splitting of chemisorbed MoO2Br into adsorbed MoO2 and a bromine adatom on Si-terminated MoSi2(112) with the tetragonal structure
functional: harmonic transition-state theory on r²SCAN+rVV10//rev-vdW-DF2
remark: the same calculation in rev-vdW-DF2 missed its lab check on barriers
log10 of the backward rate constant in s⁻¹ (300 °C, per site at unit coverages): 7.4

reaction H2* → 2 H* on Ru(0001) precovered with 2.5 chd per nm², 1.59 nm² cell, chd: 1,3-cyclohexadiene
functional: harmonic transition-state theory on RPBE//rev-vdW-DF2
log10 of the backward rate constant in s⁻¹ (300 °C, per site at unit coverages): 7.8
log10 of the reaction probability per collision from the gas (300 °C, if the layer doesn't block it): -2.0